Simulation summary

With rVV10, we obtain for carbon diselenide (Pa-3) (external pressure of 3 GPa) an enthalpy relative to the P42/mnm structure of -16.00 meV/atom.